{"compound": "orthorhombic Ca4 Li2 Te5", "space_group": "Imm2", "method": "DFT (PBE)", "enthalpy of formation [eV atom⁻¹]": -1.43}